DFT results

ZrTi2O (Cmmm, No. 65), sheared by +3.6% between the [001] and [100] axes | TPSS | D(E) averaged from about 0.2 eV below to about 0.2 eV above EF: 0.721 states/eV per atom
Ti2VS4Se2 (P3m1, No. 156) | PBE+D3(BJ) | D(E) averaged from about 0.2 eV below to about 0.2 eV above EF: 0.330 states/eV per atom | DOS spin polarization near EF: 18.53 % | largest local spin magnetic moment μ_spin: 0.905 Bohr magnetons
TaNbP2 (C2/m) | LDA | D(E) averaged from about 0.2 eV below to about 0.2 eV above EF: 0.599 states/eV per atom
TiCoGe (P-62m, No. 189), ε_biax = +0.8% in the (0001) plane | GGA-PBEsol | D(E) averaged from about 0.2 eV below to about 0.2 eV above EF: 0.825 states/eV per atom | DOS spin polarization near EF: 11.16 % | largest local spin magnetic moment μ_spin: 0.259 Bohr magnetons | E(ε) − E(0): 1.068 meV atom⁻¹ | mean in-plane stress (negative in compression): 1.642 GPa